| Formula | Case | Theory | Remark | Integrated IR absorption intensity per cell, polarised along the surface normal [km/mol] |
|---|---|---|---|---|
| amorphous SiO₂ with 4.1 OH/nm² | band of the O-H stretch of hydrogen-bonded OH bonded to Si (the 2nd highest in wavenumber of 3 such; one mode per cell) at the reacting site after the step O-H* + Hf(NEtMe)4 → O-Hf(NEtMe)3* + HNEtMe, 1.5 nm² cell | rev-vdW-DF2 | not checked against measurements; one small patch, and a learned potential made the glass; the product may have lower forms | 0.0 |
| β-Si3N4(0001) with 6.0 NH2 and 6.0 NH per nm² | band of the antisymmetric deformation of CH3 bonded to Si (4 modes per cell) at the reacting site after the step N-H* + SiMe3(NMe2) → N-SiMe2(NMe2)* + CH4, 1.5 nm² cell | rev-vdW-DF2 | not checked against measurements; the product may have lower forms | 3.9 |
| Si(100)-(2×1), with one OH and one H on each dimer, and every OH on the same side of the row | band of the antisymmetric deformation of CH3 bonded to N (the higher in wavenumber of 2 such; 3 modes per cell) at the reacting site after the step O-H* + Hf(NEtMe)4 → O-Hf(NEtMe)3* + HNEtMe, 1.2 nm² cell | PBEsol | not checked against measurements; the product may have lower forms | 7.0 |
| hydroxylated (-111)-oriented monoclinic HfO₂ surface with 2.3 × 10¹⁴ terminal and 2.3 × 10¹⁴ bridging OH per cm² | band of the O-H stretch of hydrogen-bonded OH bonded to two Hf (2 modes per cell) at the reacting site before the step O-H* + Hf(OMe)4 → O-Hf(OMe)3* + MeOH, 1.3 nm² cell | r2SCAN+rVV10 | not checked against measurements | 75 |